First-principles data

AgBr<sub>6</sub>KSn<sub>2</sub> [P1, #1] was studied in r²SCAN+rVV10, where its energy above the convex hull equals 52 meV/atom, its cohesive energy equals 2.94 eV atom⁻¹, its ρ<sub>calc</sub> equals 4.54 g/cm³ and its heat of formation with spin-orbit effects included equals -0.942 eV atom⁻¹.
SrPu2O8 [C2/m] was studied in r2SCAN meta-GGA, where its hole effective mass along b equals 4.3 m0, its hole effective mass at 18° from the c axis equals 17 m0 and its effective mass of holes at 18° to the bc-plane normal equals 34 m0.